DFT results

baddeleyite-type HfO2, B(i) defect, total magnetization (μB): 0 for q = +3, 1 for q = +2, metastable minimum for q = +3 by DFT-HSE06 (remark: one charge is never the lowest (negative U); the host also self-traps holes; from an extrapolated curve; such barriers missed their lab check, and real ones can be far lower) → Marcus barrier height for hole trapping at the defect with charge +2 0.73 eV
Si, As(i) defect, M_tot = 0 μ_B at q = +1, M_tot = 1 μ_B at q = 0 by DFT-r2SCAN (remark: one vibration describes it poorly; such barriers missed their lab check, and real ones can be far lower) → electron capture barrier from Marcus theory (initial charge state +1) 0.14 eV, classical barrier to hole trapping by the defect in charge state 0, from configuration-coordinate curves 0.04 eV, Marcus barrier height for hole trapping at the defect with charge 0 0.02 eV
4H-SiC (P63mc), vacancy of C next to a vacancy of Si, on the hexagonal site of Si and the quasi-cubic site of C, net spin 2 μB at charge 0 and 1 μB at charge -1, in a metastable form at charge -1 by HISS (remark: the spin is unsure; such barriers missed their lab check, and real ones can be far lower) → electron capture barrier from Marcus theory (initial charge state 0) 0.52 eV, Marcus barrier height for hole trapping at the defect with charge -1 2.24 eV
low quartz (SiO2), As(Si) defect, M_tot = 0 μ_B at q = +1, M_tot = 1 μ_B at q = 0 by DFT-HSE06 (remark: one charge is never the lowest (negative U); other motions may carry the capture; such barriers missed their lab check, and real ones can be far lower) → electron capture barrier from Marcus theory (initial charge state +1) 0.05 eV